Calculated properties

HSE06 + SOC run on ScAlN2 [Pmc21], holes finished: maximum PF/τ at 300 K = 17 ×10¹⁰ W/(m K² s), maximum PF/τ at 600 K = 36 ×10¹⁰ W/(m K² s), maximum PF/τ at 900 K = 47 ×10¹⁰ W/(m K² s)
r2SCAN + SOC run on monoclinic Bi2O3, p-type carriers finished: maximum PF/τ at 300 K = 8.0 ×10¹⁰ W/(m K² s), maximum PF/τ at 600 K = 21 ×10¹⁰ W/(m K² s), maximum PF/τ at 900 K = 29 ×10¹⁰ W/(m K² s)
HSE06 + SOC run on Sr5Sb3F [I4/mcm], electrons finished: maximum PF/τ at 300 K = 11 ×10¹⁰ W/(m K² s), maximum PF/τ at 600 K = 29 ×10¹⁰ W/(m K² s), maximum PF/τ at 900 K = 42 ×10¹⁰ W/(m K² s)
HSE06 + SOC run on Sr6TeSe3S2 [C2/m], n-type carriers finished: maximum PF/τ at 300 K = 10 ×10¹⁰ W/(m K² s), maximum PF/τ at 600 K = 28 ×10¹⁰ W/(m K² s), maximum PF/τ at 900 K = 48 ×10¹⁰ W/(m K² s)